DFT results

Compound & System & Functional & Remark & Enthalpy of reaction at 298 K [eV] \\
\hline
reaction Ti(CH3)Cl3(g) + 4 SiH2I2(g) → TiSi2(s) + 3/2 SiCl2(g) + 1/2 SiI2(g) + CH4(g) + 7 HI(g) & - & CCSD(T) with measured sublimation enthalpies and rev-vdW-DF2's formation energy of the solid & - & 5.51 \\
reaction Ni(tmeda)Cl2(g) + H2(g) → Ni(s) + tmeda(g) + 2 HCl(g) & tmeda: tetramethylethylenediamine & ωB97M-V with measured sublimation enthalpies & this method missed its lab check & 1.15 \\
reaction 3 IrCp(CO)2(g) + 10 SiH3Cl(g) → Ir3Si5(s) + 3 CpH(g) + 5 SiCl2(g) + 6 CO(g) + 27/2 H2(g) & - & ωB97M-V with measured sublimation enthalpies and rev-vdW-DF2's formation energy of the solid & this method missed its lab check & 3.46 \\
the reaction Ir(C2H4)2Cp(g) + 37/2 O3(g) → Ir(s) + C2H4(g) + 7 CO2(g) + 37/2 O2(g) + 9/2 H2O(g) & - & ωB97M-V with measured sublimation enthalpies & this method missed its lab check & -75.82 \\